DFT results

LAK on r2SCAN geometries gives an O atom (bonded to 2 In and 1 Zn; to 2 In and 2 Zn without the defect; 2.93 Å from the defect) at an O vacancy holding one H (charge -1; as H on metal; the missing O was bonded to 2 In and 1 Zn; nearest metals In at 1.9 Å, In at 2.0 Å, In at 2.6 Å, Ga at 3.2 Å and Ga at 3.3 Å) in InGaZnO₄ quenched into the amorphous state at 270 K ps⁻¹ (remark: such values missed their lab check; a learned potential made the glass; metals trap two of the electrons, and in HSE06 such forms are almost never as stable as charge +1; includes a lasting rearrangement of the glass) an oxygen-17 quadrupolar coupling C_Q of 4.23 MHz.